DFT results

| compound | system | theory | remark | scatter (1σ) of the initial-state O 1s binding-energy shift (among 24 sites, each averaged over the O within 4 Å of the defect, relative to the same atoms without it) [eV] |
|---|---|---|---|---|
| amorphous indium gallium zinc oxide with an atomic ratio of In:Ga:Zn = 1:2:1 | O vacancy holding one H (charge +1) | r²SCAN | not checked against measurements; a learned potential made the glass; with the core hole its sign may differ; some sites include a lasting rearrangement of the glass | 0.08 |